{"formula": "SnAgCa2", "sg": "Amm2", "case": "ε_biax = -1.2% in the (100) plane", "xc": "PBEsol", "total energy per atom referenced to zero strain [meV/atom]": 2.202, "mean biaxial stress (tension positive) [GPa]": -0.889}